bare RuAl(110), C atom (in CH3; bonded to 3 H, and to 2 Ru of the surface) of reacted SiMe3F (split into C2H6FSi (on Ru) and CH3 (on Ru)), coverage 1.00 per nm² by r2SCAN+rVV10 (remark: other products may be lower) => d_min(C–H) 1.09 Å, distance from C to its farthest bonded H neighbor 1.19 Å, shortest C–Ru_surf bond distance 2.22 Å, distance from C to the farthest surface Ru atom bonded to it 2.29 Å, vertical distance above the highest heavy atom of the adsorbate-free surface 1.9 Å
gaseous XeF3⁻, anion of: xenon trifluoride by ωB97M-V//ωB97X-D3(BJ) => ground-state spin multiplicity (2S + 1) 1
the product complex of the gas-phase ligand exchange AlH(CH3)2 + Zn(C2H5)2 → Al(C2H5)(CH3)2 + ZnH(C2H5), singlet by ωB97M-V//ωB97X-D3(BJ) (remark: not checked against measurements) => enthalpy at 298 K with respect to the infinitely separated reactants -87.3 kJ/mol
amorphous Sc2O3 network, reaction Sc-O + H2O → Sc-OH + H-O of one molecule with one Sc-O bond, at one 2.11 Å bond picked for a low transition state and for a low product, with the attacked Sc bonded to 6 O, and the leaving O to 4 Sc at angles of 101°, 104° and 113° to the bond by r2SCAN on r2SCAN+rVV10 geometries (remark: not checked against measurements; a learned potential made the glass; the search is unsure in glasses with a metal) => reactant complex energy with respect to the isolated molecule and the empty glass -0.48 eV
the gas-phase dissociative electron attachment e⁻ + GeFCl2 → GeCl2⁻ + F by CCSD(T)//ωB97X-D3(BJ) (remark: not checked against measurements) => thermodynamic threshold energy at 0 K 1.74 eV
clean Si(001)-2×1, band of the Ge-Si stretch of SiH bonded to two Cl and Ge (mixed with the motion of the slab's own bonds; one mode per cell) at the reacting site after the step SiH2Cl2(g) → SiHCl2* + H* (at the two atoms of one dimer (bare Si and bare Ge)), 2.4 nm² cell by r2SCAN+rVV10 (remark: not checked against measurements; this method's intensities are noisy on Si and Ge, and weak ones by twofold or more; the product may have lower forms) => IR intensity per cell from the dynamic dipole normal to the surface 0.0 km/mol
hcp Co, interstitial B (B_i) diffusion, path: the lowest for long-range travel within one plane by RPBE => Em 0.92 eV
amorphous phase of In-Ga-Zn-O with 2:1:1 cation stoichiometry, Zn atom (bonded to 4 O; 2.61 Å from the defect) at interstitial H (charge -1; as a hydroxyl; nearest metals In at 2.6 Å, Zn at 2.6 Å, In at 2.6 Å, In at 2.6 Å and Zn at 2.7 Å) by HSE06 on r2SCAN geometries (remark: such values missed their lab check; a learned potential made the glass; it may ionize in a larger cell; metals trap two of the electrons, and in HSE06 such forms are almost never as stable as charge +1) => ⁶⁷Zn C_Q 33.4 MHz
amorphous InGaZnO4 of low density (5.24 g/cm³), Zn atom (neighbours O at 1.86, 1.91, 2.02 and 2.24 Å; nearest metal Zn at 2.73 Å; 2.26 Å from the defect) at an O vacancy (charge +1; the missing O was bonded to 2 In and 2 Zn; nearest metals In at 1.8 Å, In at 2.1 Å, Zn at 2.2 Å, Zn at 2.3 Å and Ga at 3.4 Å) by HSE06 on r2SCAN geometries (remark: a learned potential made the glass; this form is never the stable one in HSE06) => s-projected atomic spin population (PAW sphere) -0.001 electrons, p-orbital spin population in the atom's PAW sphere 0.002 electrons, d-orbital spin population in the atom's PAW sphere 0.009 electrons
monoclinic HfO2 (P21/c), C on O's site next to N on O's site, charge 0, spin 1/2, on the O site with 4 Hf at a mean 2.20 Å and the O site with 3 Hf at a mean 2.08 Å, about C1 symmetry, nucleus: Hf with 6 O at 2.05 to 2.25 Å and 1 N at 2.55 Å, 3.87 Å from the atom with the most spin by PBEsol on HSE06 geometries (remark: this charge is never the stable one) => local spin population from Voronoi analysis 0.019 electrons
CH3N* -> CH3* + N* on RhSi(011) with the MnP structure, Si-terminated, in the b < a < c setting by rev-vdW-DF2 (remark: not checked against measurements) => ΔE_rxn (species adsorbed separately) -0.02 eV
gas-phase reaction Ge(NEt2)2 → GeH(NEt2) + EtN=CHMe by transition-state theory on ωB97M(2)//PBE0-D3(BJ) (remark: not checked against measurements) => log10 of the high-pressure-limit rate constant in s⁻¹ at 200 °C -2.1, log10 of the high-pressure-limit rate constant in s⁻¹ at 300 °C 0.6, log10 of the high-pressure-limit rate constant in s⁻¹ at 400 °C 2.6